DFT results

F10Hg4Pb in I4/m
functional: r²SCAN
E(VB) − E(VB−1): 0.95 eV

Ba3Zn11 in Immm
functional: r²SCAN
plasma energy: 3.71 eV
Fermi velocity vF (rms): 4.96 ×10⁵ m/s
figure of merit ρ0λ: 19.7 ×10⁻¹⁶ Ω m²
smallest intraband plasma frequency: 3.17 eV
max. plasma freq.: 4.00 eV
figure of merit ρλ along the optimal transport axis: 15.8 ×10⁻¹⁶ Ω m²

Ac3CmZr4O14 in R-3m
functional: r²SCAN
M_tot: 7 μB per formula unit
saturation magnetization: 0.25 T

C11H21NO4 in P21
functional: r²SCAN+rVV10
average QTAIM atomic volume of C: 7.4 Å^3
average QTAIM atomic volume of H: 6.0 Å^3
average QTAIM atomic volume of O: 15.6 Å^3
average QTAIM atomic volume of N: 10.6 Å^3

BaCd2F7 in I4/mmm
functional: r²SCAN
average net Bader charge per Ba atom: 1.73 e
average net Bader charge per Cd atom: 1.56 e
average net Bader charge per F atom: -0.69 e

InPt2Zr in P63/mmc
functional: r²SCAN
imaginary part of the interband dielectric function at 3 eV: 16
imaginary part of the interband dielectric function at 5 eV: 8.9

AsFr2I6Rb in Fm-3m
functional: r²SCAN+rVV10
energy above the convex hull: 80 meV/atom
crystallographic density Dx: 4.73 g cm⁻³
SOC-corrected formation energy: -1.072 eV/atom

CsI6MgSc in P312
functional: r²SCAN+rVV10 shifted to the HSE06 gap
photon energy at which the direct absorption coefficient reaches 1 μm⁻¹: 3.53 eV
computed E_onset − Eg: 0.01 eV
photon energy at which the direct absorption coefficient reaches 10 μm⁻¹: 3.67 eV
direct contribution to the absorption coefficient at 589 nm: 0.00 per μm
ideal solar cell efficiency η (thickness L = 0.5 μm, direct absorption): 1.1 %

vacancy-ordered double perovskite potassium hexachloropalladate
functional: r²SCAN
distance between the nearest palladium and chlorine atoms: 2.33 Å
distance between the nearest potassium and chlorine atoms: 3.45 Å

Ca3Si4 in Immm
functional: r²SCAN
optical reflectivity R at 450 nm: 37 %
optical reflectivity R at 550 nm: 28 %
optical reflectivity R at 633 nm: 25 %
optical reflectivity R at 650 nm: 27 %

La5PdGa2 in Pbam
functional: r²SCAN
colour parameter L*: 81
colour parameter a*: -2
b* (CIELAB color): 4
CIE 1976 a,b chroma: 4

K2Te4UY in P2/m
functional: HSE
computed energy gap: 1.31 eV